* non-crystalline InGaZnO4 formed by cooling at 3 kelvin per picosecond, O atom (bonded to 2 In, 1 Ga and 1 Zn; 3.60 Å from the defect) at an O vacancy (charge 0; the missing O was bonded to 3 In and 1 Zn; nearest metals Zn at 1.7 Å, In at 1.8 Å, In at 2.6 Å, In at 3.1 Å and In at 3.3 Å): r²SCAN (remark: not checked against measurements; a learned potential made the glass; with the core hole its sign may differ) O 1s XPS binding energy shift (initial-state approximation) referenced to the mean of all O sites in the defect-free film -0.13 eV, initial-state oxygen 1s core-electron binding energy minus that of the same atom without the defect -0.19 eV